Calculated properties

MACE-MPA-0 (machine-learned potential) gives Ta2WSi2 (space group #127) a Hill-averaged shear modulus GH of 134.9 GPa, a modulus of elasticity (Hill average) of 352.4 GPa, an elastic constant C11 of 469.2 GPa, an elastic constant C12 of 225.5 GPa, an elastic constant C13 of 233.3 GPa and an elastic constant C33 of 402.8 GPa.
DFT-PBEsol predicts that the (100) surface of MoCo3 (space group Pmmn) (6.0 Å film) has a workfunction of 5.0 eV.